Computed values

Crystal  Symmetry  System  Theory  Calculated band gap of a free layer [eV]
hexagonal gallium telluride  P63/mmc  -  r2SCAN+D3  1.84
orthorhombic silicon monosulfide (SiS)  Cmcm  -  r2SCAN+D4  0.98
rhombohedral BiSbSi2Te6  R3  orbitals: Bi Sb Si Te  r2SCAN+rVV10  1.49